Simulation summary

1. In2NAs (space group Pmn21), under +2.4% of biaxial strain in the (001) plane (on the ordered crystal's own axes): WC calculated HOMO-LUMO gap 0.000 eV
2. In$_4$P$_2$AsSb (space group P1): RPBE calculated HOMO-LUMO gap 0.026 eV
3. ordered WSe$_{1.5}$Te$_{0.5}$ (space group P3m1), phosphorus on the tellurium site, 1 in 4: HSE03 calculated HOMO-LUMO gap 0.000 eV
4. In2AlAs3 (space group P3m1), neutral Al vacancy, 24-atom cell: LDA calculated HOMO-LUMO gap 0.000 eV
5. silicon-XII, substitutional arsenic (site 2 of 2), 12.5% As: GFN1-xTB (tight binding) calculated HOMO-LUMO gap 0.000 eV
6. GeHf$_2$O$_6$ (space group C222), nitrogen on the oxygen site (next to 2 Hf), 16.7% N: PBE0 calculated HOMO-LUMO gap 2.758 eV, total spin magnetic moment of the cell 1 μB, highest spin magnetic moment among all atomic sites 0.560 μB
7. NiBrI (space group R3m), selenium on the iodine site, 1 in 8: LDA (remark: doubtful: the moment doesn't fit the electron count, so bands are partly filled on this k-mesh) calculated HOMO-LUMO gap 0.000 eV
8. ordered WS$_{0.25}$Se$_{1.75}$ (space group P3m1), indium on the tungsten site (site 1 of 4), 1 in 12: HSE06 (remark: doubtful: the step to a band edge, which was taken from another method's bands, may not hold here) calculated HOMO-LUMO gap 0.000 eV